Calculated properties

F2 H1 Na3 (space group C2/m, monoclinic), -1.6% uniaxial strain parallel to [100] by rev-vdW-DF2 (remark: doubtful) → m_h* (harmonic average over directions) 2.957 m_e
Pb4 S2 Se1 Te1 (space group Cmmm, orthorhombic) by DFT-LDA (remark: doubtful: it includes the strain energy of another functional's geometry) → ΔE_f -0.48 eV/atom
shandite-type Rh₃Pb₂Se₂ by SevenNet-l3i5 (machine-learned potential) → ΔE_f -0.32 eV/atom
Te3 V2 (space group R3̄, rhombohedral), (0001) biaxial strain, ε = -2% by GGA-PBEsol → theoretical energy band gap 0.00 eV
Ge1 S4 Si1 (space group I4̄, tetragonal), +1.5% uniaxial strain parallel to [001] by PET-OMat-S (machine-learned potential) → lowest zone-center optical phonon frequency (negative if imaginary) 96.03 cm^-1
Ga1 In1 N1 Sb1 (space group Cm, monoclinic) by vdW-DF-cx → ΔE_f -0.06 eV/atom
Li2FeS3 (space group C2/m) by GGA-PBEsol → avg. NN distance at the S site (6 neighbors) 2.466 Å
Mo2SSe3 (space group P-6m2), -1.5% biaxial strain in the (0001) plane by PBE+D3(BJ) → average electron effective mass 0.60 m_e
Co1 P4 (space group Immm, orthorhombic) by GGA-PBE (remark: without LO-TO splitting) → highest-frequency Γ mode without LO–TO splitting 367 cm^-1
L10 FePt by DFT-LDA → lowest zone-center optical phonon frequency (negative if imaginary) 169.5 cm^-1
In1 Li1 O2 (space group R3̄m, rhombohedral), +1.5% uniaxial strain parallel to [0001] by PBE+D3(BJ) → energy relative to the unstrained structure 1.017 meV/atom, tension-positive uniaxial stress 1.954 GPa
NbW3S7Se (space group Pm) by GGA-PBEsol → electronic density of states near the Fermi level (within about 0.4 eV) 0.231 states/eV per atom